Task: estimate the r2SCAN result for tetragonal Ti2MnIr2ZnAl2 (P-4m2, no. 115).
Answer: n(Ti 3d) per atom summed over filled states 2.9, DOS-weighted average of E − EF over occupied Ti 3d states -2.54 eV, n(Mn 3d) per atom summed over filled states 6.1, DOS-weighted average of E − EF over occupied Mn 3d states -1.28 eV, n(Ir 5d) per atom summed over filled states 8.1 and DOS-weighted average of E − EF over occupied Ir 5d states -3.60 eV

Task: estimate the r²SCAN+rVV10 result for rhombohedral Tl2ScInBr6 (R-3, no. 148).
Answer: n(Tl 6s) per atom summed over filled states 2.0, centroid of the occupied Tl 6s PDOS (E_VBM = 0) -4.19 eV, n(Tl 6p) per atom summed over filled states 0.7, n(Sc 3d) per atom summed over filled states 1.6, n(In 5s) per atom summed over filled states 1.9 and centroid of the occupied In 5s PDOS (E_VBM = 0) -2.24 eV

Task: estimate the r2SCAN result for orthorhombic Ca2IrPtSn4 (Amm2, no. 38).
Answer: n(Ir 5d) per atom summed over filled states 8.3, DOS-weighted average of E − EF over occupied Ir 5d states -2.74 eV, n(Pt 5d) per atom summed over filled states 9.1, DOS-weighted average of E − EF over occupied Pt 5d states -3.84 eV, n(Sn 5s) per atom summed over filled states 1.5 and DOS-weighted average of E − EF over occupied Sn 5s states -7.77 eV

Task: estimate the r2SCAN result for antiperovskite Lu3AlC.
Answer: n(Lu 5d) per atom summed over filled states 2.0, DOS-weighted average of E − EF over occupied Lu 5d states -2.11 eV, n(Lu 4f) per atom summed over filled states 14, DOS-weighted average of E − EF over occupied Lu 4f states -4.43 eV, n(Al 3p) per atom summed over filled states 2.6 and DOS-weighted average of E − EF over occupied Al 3p states -1.30 eV

Q: What does r2SCAN give for tetragonal BaFeIrP2 (I-4m2, no. 119)?
A: The n(Ba 5p) per atom summed over filled states is 6.0, the DOS-weighted average of E − EF over occupied Ba 5p states is -14.17 eV, the n(Fe 3d) per atom summed over filled states is 6.9, the DOS-weighted average of E − EF over occupied Fe 3d states is -2.64 eV, the n(Ir 5d) per atom summed over filled states is 8.1 and the DOS-weighted average of E − EF over occupied Ir 5d states is -4.03 eV.

Task: estimate the r2SCAN result for Y5Co2Bi (I4/mcm).
Answer: n(Bi 6p) per atom summed over filled states 3.9 and DOS-weighted average of E − EF over occupied Bi 6p states -2.97 eV

Task: estimate the r2SCAN result for cubic Cu3AuSn (P213, no. 198).
Answer: n(Cu 3d) per atom summed over filled states 9.8, DOS-weighted average of E − EF over occupied Cu 3d states -3.05 eV, n(Au 5d) per atom summed over filled states 9.7, DOS-weighted average of E − EF over occupied Au 5d states -5.22 eV, n(Sn 5s) per atom summed over filled states 1.6 and DOS-weighted average of E − EF over occupied Sn 5s states -7.92 eV

Task: estimate the r²SCAN+rVV10 result for rhombohedral ordered Cs0.5K0.5GaCl4 (R-3, no. 148).
Answer: n(Ga 4p) per atom summed over filled states 1.5, n(Cl 3p) per atom summed over filled states 5.5 and centroid of the occupied Cl 3p PDOS (E_VBM = 0) -1.00 eV

Task: estimate the r²SCAN+rVV10 result for orthorhombic C10H10AgClN4O4S (P21212, no. 18).
Answer: n(N 2p) per atom summed over filled states 3.6, centroid of the occupied N 2p PDOS (E_VBM = 0) -4.64 eV, n(H 1s) per atom summed over filled states 0.7, centroid of the occupied H 1s PDOS (E_VBM = 0) -6.11 eV, n(S 3p) per atom summed over filled states 3.9 and centroid of the occupied S 3p PDOS (E_VBM = 0) -2.16 eV

Q: What does r2SCAN give for Li3IrF7 (Cm)?
A: The n(Ir 5d) per atom summed over filled states is 6.4, the centroid of the occupied Ir 5d PDOS (E_VBM = 0) is -3.29 eV, the n(F 2p) per atom summed over filled states is 5.6 and the centroid of the occupied F 2p PDOS (E_VBM = 0) is -4.33 eV.

Q: What does r2SCAN give for tetragonal La5Cu2Ga3Al15 (I4mm, no. 107)?
A: The n(Ga 4s) per atom summed over filled states is 1.0, the DOS-weighted average of E − EF over occupied Ga 4s states is -7.23 eV, the n(Ga 4p) per atom summed over filled states is 2.3, the DOS-weighted average of E − EF over occupied Ga 4p states is -3.35 eV, the n(Al 3p) per atom summed over filled states is 2.1 and the DOS-weighted average of E − EF over occupied Al 3p states is -3.39 eV.

Task: estimate the r2SCAN result for orthorhombic ordered Ta0.25Nb0.75Mo2 (Immm, no. 71).
Answer: n(Ta 5d) per atom summed over filled states 3.8, DOS-weighted average of E − EF over occupied Ta 5d states -2.42 eV, n(Nb 4d) per atom summed over filled states 4.1, DOS-weighted average of E − EF over occupied Nb 4d states -2.40 eV, n(Mo 4d) per atom summed over filled states 5.2 and DOS-weighted average of E − EF over occupied Mo 4d states -2.47 eV

Task: estimate the r2SCAN result for tetragonal Ca2MgGa4Al3 (P-4m2, no. 115).
Answer: n(Ga 4s) per atom summed over filled states 1.2, DOS-weighted average of E − EF over occupied Ga 4s states -6.66 eV, n(Ga 4p) per atom summed over filled states 2.7, DOS-weighted average of E − EF over occupied Ga 4p states -2.86 eV, n(Al 3p) per atom summed over filled states 2.3 and DOS-weighted average of E − EF over occupied Al 3p states -3.52 eV

Task: estimate the r2SCAN result for monoclinic NaAlP (C2/m, no. 12).
Answer: n(Al 3p) per atom summed over filled states 1.9, n(P 3p) per atom summed over filled states 4.2 and centroid of the occupied P 3p PDOS (E_VBM = 0) -3.15 eV

Task: estimate the r2SCAN result for TiNiPdAu (I-4m2).
Answer: n(Au 5d) per atom summed over filled states 9.6 and DOS-weighted average of E − EF over occupied Au 5d states -5.44 eV

Task: estimate the r²SCAN+rVV10 result for monoclinic C15H18N2O3 (P21, no. 4).
Answer: n(C 2p) per atom summed over filled states 2.7, centroid of the occupied C 2p PDOS (E_VBM = 0) -5.15 eV, n(H 1s) per atom summed over filled states 0.6, centroid of the occupied H 1s PDOS (E_VBM = 0) -5.78 eV, n(O 2p) per atom summed over filled states 4.7 and centroid of the occupied O 2p PDOS (E_VBM = 0) -4.52 eV

Q: What does r2SCAN give for tetragonal CaSc3Ag4 (P4/mmm, no. 123)?
A: The n(Sc 3d) per atom summed over filled states is 1.9, the DOS-weighted average of E − EF over occupied Sc 3d states is -1.59 eV, the n(Ag 4d) per atom summed over filled states is 9.8 and the DOS-weighted average of E − EF over occupied Ag 4d states is -5.24 eV.

Task: estimate the r2SCAN result for hexagonal Nb4SiC2As (P-6m2, no. 187).
Answer: n(Nb 4d) per atom summed over filled states 4.1, DOS-weighted average of E − EF over occupied Nb 4d states -3.56 eV, n(Si 3p) per atom summed over filled states 2.8, DOS-weighted average of E − EF over occupied Si 3p states -3.07 eV, n(C 2p) per atom summed over filled states 3.2 and DOS-weighted average of E − EF over occupied C 2p states -4.62 eV

Q: What does r²SCAN+U give for triclinic K2HgPu3O12 (P-1, no. 2)?
A: The n(Pu 5f) per atom summed over filled states is 4.8, the centroid of the occupied Pu 5f PDOS (E_VBM = 0) is -1.93 eV, the n(O 2p) per atom summed over filled states is 4.5 and the centroid of the occupied O 2p PDOS (E_VBM = 0) is -2.34 eV.

Q: What does r2SCAN give for orthorhombic Mg2PaPuO8 (Cmmm, no. 65)?
A: The n(Pu 5f) per atom summed over filled states is 4.7, the centroid of the occupied Pu 5f PDOS (E_VBM = 0) is -2.39 eV, the n(O 2p) per atom summed over filled states is 4.7 and the centroid of the occupied O 2p PDOS (E_VBM = 0) is -2.70 eV.

Q: What does r²SCAN+rVV10 give for monoclinic C40H16Br2N8O2 (C2, no. 5)?
A: The n(C 2p) per atom summed over filled states is 2.6, the centroid of the occupied C 2p PDOS (E_VBM = 0) is -5.65 eV, the n(H 1s) per atom summed over filled states is 0.6, the centroid of the occupied H 1s PDOS (E_VBM = 0) is -6.74 eV, the n(O 2p) per atom summed over filled states is 4.7 and the centroid of the occupied O 2p PDOS (E_VBM = 0) is -5.13 eV.

Q: What does r2SCAN give for Ti6NiAl2 (P-62m)?
A: The n(Ti 3d) per atom summed over filled states is 2.9, the DOS-weighted average of E − EF over occupied Ti 3d states is -1.28 eV, the n(Ni 3d) per atom summed over filled states is 8.7, the DOS-weighted average of E − EF over occupied Ni 3d states is -2.89 eV, the n(Al 3p) per atom summed over filled states is 2.6 and the DOS-weighted average of E − EF over occupied Al 3p states is -2.26 eV.

Q: What does r²SCAN+rVV10 give for rhombohedral AgSnTe2 (R-3m, no. 166)?
A: The n(Ag 4d) per atom summed over filled states is 9.9, the DOS-weighted average of E − EF over occupied Ag 4d states is -4.32 eV, the n(Sn 5s) per atom summed over filled states is 1.7, the DOS-weighted average of E − EF over occupied Sn 5s states is -6.65 eV, the n(Sn 5p) per atom summed over filled states is 2.1 and the n(Te 5s) per atom summed over filled states is 1.8.

Q: What does r2SCAN give for Sr2Ni3CuSb4 (P-4m2)?
A: The n(Ni 3d) per atom summed over filled states is 9.0, the DOS-weighted average of E − EF over occupied Ni 3d states is -1.76 eV, the n(Cu 3d) per atom summed over filled states is 9.8, the DOS-weighted average of E − EF over occupied Cu 3d states is -3.15 eV, the n(Sb 5s) per atom summed over filled states is 1.7 and the DOS-weighted average of E − EF over occupied Sb 5s states is -9.78 eV.

Task: estimate the r2SCAN result for AcRu2B2 (Fddd).
Answer: n(B 2p) per atom summed over filled states 2.3 and DOS-weighted average of E − EF over occupied B 2p states -3.11 eV

Task: estimate the r2SCAN result for monoclinic Ti3Pd4Sb4 (Pm, no. 6).
Answer: n(Sb 5p) per atom summed over filled states 3.6 and DOS-weighted average of E − EF over occupied Sb 5p states -3.65 eV

Q: What does r2SCAN give for hexagonal Y2MnAl3 (P63/mmc, no. 194)?
A: The n(Y 4d) per atom summed over filled states is 2.2, the DOS-weighted average of E − EF over occupied Y 4d states is -1.90 eV, the n(Mn 3d) per atom summed over filled states is 5.5, the DOS-weighted average of E − EF over occupied Mn 3d states is -3.13 eV, the n(Al 3p) per atom summed over filled states is 2.4 and the DOS-weighted average of E − EF over occupied Al 3p states is -2.82 eV.

Q: What does r²SCAN+rVV10 give for Bi6SiTe10 (R-3m)?
A: The n(Bi 6s) per atom summed over filled states is 2.0, the centroid of the occupied Bi 6s PDOS (E_VBM = 0) is -10.93 eV, the n(Bi 6p) per atom summed over filled states is 2.6, the n(Si 3p) per atom summed over filled states is 2.2, the n(Te 5s) per atom summed over filled states is 1.9 and the centroid of the occupied Te 5s PDOS (E_VBM = 0) is -10.89 eV.

Task: estimate the r2SCAN result for Sr2Ca6Rh (Fm-3m).
Answer: n(Rh 4d) per atom summed over filled states 9.2 and DOS-weighted average of E − EF over occupied Rh 4d states -2.09 eV

Q: What does r2SCAN give for rhombohedral Zr2InS (R3m, no. 160)?
A: The n(Zr 4d) per atom summed over filled states is 3.2, the DOS-weighted average of E − EF over occupied Zr 4d states is -2.74 eV, the n(In 5s) per atom summed over filled states is 1.2, the DOS-weighted average of E − EF over occupied In 5s states is -5.58 eV, the n(In 5p) per atom summed over filled states is 2.2 and the DOS-weighted average of E − EF over occupied In 5p states is -2.39 eV.

Task: estimate the r2SCAN result for orthorhombic Ag3RhF6 (Fmmm, no. 69).
Answer: n(Ag 4d) per atom summed over filled states 9.9, centroid of the occupied Ag 4d PDOS (E_VBM = 0) -2.01 eV, n(Rh 4d) per atom summed over filled states 7.1, centroid of the occupied Rh 4d PDOS (E_VBM = 0) -1.98 eV, n(F 2p) per atom summed over filled states 5.6 and centroid of the occupied F 2p PDOS (E_VBM = 0) -4.88 eV

Q: What does r2SCAN give for tetragonal Ti5ZnIn4 (P4/mmm, no. 123)?
A: The n(In 5p) per atom summed over filled states is 2.5 and the DOS-weighted average of E − EF over occupied In 5p states is -3.21 eV.